Crystal; Space group; Method; Result; observed
Co5Ni2Sn6Sb; P6/mmm; r2SCAN meta-GGA; "mass density 8.76 g cm⁻³; energy above the convex hull of competing phases 74 meV atom⁻¹; cohesive energy per atom 3.93 eV/atom; N(E_F) 0.41 per eV per atom"; -
LiFeVO4; Imma; r2SCAN+U; mass density 4.23 g cm⁻³; -
W7Rh2Al; P4/mmm; r2SCAN meta-GGA; "mass density 16.49 g cm⁻³; energy above the convex hull of competing phases 152 meV atom⁻¹; cohesive energy per atom 7.15 eV/atom; N(E_F) 0.59 per eV per atom"; -
InClF2; C2221; r2SCAN meta-GGA; "mass density 4.55 g cm⁻³; energy above the convex hull of competing phases 30 meV atom⁻¹; cohesive energy per atom 3.65 eV/atom"; -
CdTe; P42/mnm; r2SCAN+rVV10; "mass density 5.47 g cm⁻³; cohesive energy per atom 2.38 eV/atom"; CdTe (F-43m): density = 5.85 g/cm³ (300 K), cohesive energy = 2.2 eV per atom
Zr3WN6; Ia-3; r2SCAN meta-GGA; "mass density 7.21 g cm⁻³; cohesive energy per atom 6.77 eV/atom"; -
NaTaN2; Pmmn; r2SCAN+rVV10; "mass density 8.25 g cm⁻³; cohesive energy per atom 5.88 eV/atom"; -
GeSbS3; R-3; r2SCAN+rVV10; "mass density 3.77 g cm⁻³; energy above the convex hull of competing phases 57 meV atom⁻¹; cohesive energy per atom 3.51 eV/atom"; -
Pd19Tl5; P4/mmm; r2SCAN meta-GGA; "mass density 12.95 g cm⁻³; energy above the convex hull of competing phases 12 meV atom⁻¹; cohesive energy per atom 3.87 eV/atom; N(E_F) 0.53 per eV per atom"; -
Ca7Mn16SiAs16; Cm; r2SCAN meta-GGA; "mass density 4.63 g cm⁻³; energy above the convex hull of competing phases 54 meV atom⁻¹; cohesive energy per atom 3.72 eV/atom"; -
Ni2GeRe2TeO14; P-31c; r2SCAN+U+rVV10; "mass density 6.04 g cm⁻³; energy above the convex hull of competing phases 18 meV atom⁻¹"; -
Ru2Ta3O10; P42/mnm; r2SCAN meta-GGA; "mass density 8.86 g cm⁻³; cohesive energy per atom 6.72 eV/atom; N(E_F) 0.171 per eV per atom"; -
ZrSi2-type TiGe2; -; r2SCAN meta-GGA; "mass density 6.65 g cm⁻³; energy above the convex hull of competing phases 38 meV atom⁻¹; cohesive energy per atom 4.54 eV/atom; N(E_F) 0.26 per eV per atom"; TiGe2 (TiSi2 type, Fddd): density = 6.69 g/cm³ (X-ray)
Cu21W11Se2S42; C2; r2SCAN meta-GGA; "mass density 4.70 g cm⁻³; energy above the convex hull of competing phases 25 meV atom⁻¹; cohesive energy per atom 4.46 eV/atom; N(E_F) 0.21 per eV per atom"; -
Na2AgMoCl6; P-31c; r2SCAN+rVV10; "mass density 3.20 g cm⁻³; energy above the convex hull of competing phases 19 meV atom⁻¹; cohesive energy per atom 3.41 eV/atom"; -
K5Pa4Ir12Si12; Cmmm; r2SCAN+rVV10; "mass density 8.16 g cm⁻³; energy above the convex hull of competing phases 53 meV atom⁻¹; cohesive energy per atom 6.26 eV/atom; N(E_F) 0.52 per eV per atom"; -
Li4Al2SbTe2I3; P-4m2; r2SCAN+rVV10; "mass density 3.81 g cm⁻³; energy above the convex hull of competing phases 13 meV atom⁻¹; cohesive energy per atom 3.16 eV/atom"; -
Ba4Mn3Po(PO4)8; C2/m; r2SCAN+U; "mass density 4.23 g cm⁻³; energy above the convex hull of competing phases 24 meV atom⁻¹"; -
FeTiN2; R-3m; r2SCAN meta-GGA; "mass density 5.76 g cm⁻³; energy above the convex hull of competing phases 61 meV atom⁻¹; cohesive energy per atom 5.73 eV/atom; N(E_F) 0.28 per eV per atom"; -
Co7Ni3; Amm2; r2SCAN meta-GGA; "mass density 9.15 g cm⁻³; energy above the convex hull of competing phases 22 meV atom⁻¹; cohesive energy per atom 4.70 eV/atom; N(E_F) 0.74 per eV per atom"; -
Ba13Ta16O48; P-6m2; r2SCAN meta-GGA; "mass density 7.76 g cm⁻³; energy above the convex hull of competing phases 137 meV atom⁻¹; cohesive energy per atom 6.85 eV/atom; N(E_F) 0.23 per eV per atom"; -
NaMgAlH6; P-31c; r2SCAN meta-GGA; "mass density 1.36 g cm⁻³; energy above the convex hull of competing phases 0 meV atom⁻¹; cohesive energy per atom 2.49 eV/atom"; -
Mn3In2Cl8; C2/m; r2SCAN+rVV10; "mass density 3.21 g cm⁻³; energy above the convex hull of competing phases 37 meV atom⁻¹; cohesive energy per atom 3.45 eV/atom"; -
TaWC2; P63/mmc; r2SCAN meta-GGA; "mass density 15.11 g cm⁻³; cohesive energy per atom 8.03 eV/atom; N(E_F) 0.445 per eV per atom"; -
MoO3; P4/ncc; r2SCAN+U+rVV10; mass density 4.48 g cm⁻³; MoO3 (Pnma): density = 4.69 g/cm³ (298 K)
ScTe2; P-3m1; rev-vdW-DF2; "mass density 5.63 g cm⁻³; energy above the convex hull of competing phases 121 meV atom⁻¹; N(E_F) 0.65 per eV per atom"; -
Ni2Si3P3; R-3; r2SCAN meta-GGA; "mass density 4.03 g cm⁻³; energy above the convex hull of competing phases 104 meV atom⁻¹; cohesive energy per atom 4.44 eV/atom; N(E_F) 0.12 per eV per atom"; -
Sc2Hf4Ta2C7; C2/m; r2SCAN meta-GGA; "mass density 10.61 g cm⁻³; energy above the convex hull of competing phases 66 meV atom⁻¹; cohesive energy per atom 7.72 eV/atom; N(E_F) 0.27 per eV per atom"; -
Sr3SnSe4; Cmmm; r2SCAN+rVV10; "mass density 4.86 g cm⁻³; energy above the convex hull of competing phases 36 meV atom⁻¹; cohesive energy per atom 4.37 eV/atom"; -
La2CdNiO6; P21/c; r2SCAN meta-GGA; "mass density 7.12 g cm⁻³; energy above the convex hull of competing phases 15 meV atom⁻¹; cohesive energy per atom 5.47 eV/atom"; -
SrIn2O4; Pnma; r2SCAN meta-GGA; "mass density 6.81 g cm⁻³; energy above the convex hull of competing phases -65 meV atom⁻¹; cohesive energy per atom 4.81 eV/atom"; -
Sc5Zr11HgB30Bi; P3m1; r2SCAN meta-GGA; "mass density 6.12 g cm⁻³; energy above the convex hull of competing phases 38 meV atom⁻¹; cohesive energy per atom 6.61 eV/atom; N(E_F) 0.18 per eV per atom"; -